Mn-Pd-Al-Sn compound Mn2Pd4AlSn (#166), (0001) surface plane | DFT-r2SCAN | surface energy 1.34 J/m²
LiSrN (lithium strontium nitride) (#131), (201) surface plane | r2SCAN+rVV10 | surface energy 0.95 J/m²
SrZrGe2O7 (#5) | DFT-HSE06 | calculated least direct gap 5.81 eV | calculated band gap with spin-orbit coupling 5.81 eV
Y2TeSe2 (Immm), temperature: 600, carriers: holes, doping: 19 | DFT-r2SCAN | ratio of the best axis's peak power factor with holes at 600 K by AMSET to the worst axis's at that doping 4.8 | peak figure of merit with holes at 600 K for an assumed lattice 0.27 | holes' deformation potential 2.1 eV | electronic permittivity, as AMSET was given it 6.7 | static permittivity, as AMSET was given it 14.4 | polar phonon's effective energy 26 meV
(211) spinel magnesium indium sulfide surface | DFT-r2SCAN | surface energy 0.61 J/m²
Cu2MgSnTe4 (I-42m) | DFT-HSE06 | calculated band gap 0.91 eV
Nd6RuO12 (R-3) | DFT-r2SCAN (remark: 4f levels left out) | calculated least direct gap 0.13 eV
Zr6Ti12O (zirconium titanium oxide) (#166) | phonons alone in r2SCAN, at 300 K | mean free path of electrons at 300 K in r2SCAN, with any correction for spin-orbit coupling 1.8 nm | phonon-limited resistivity at 300 K 119.42 μΩ cm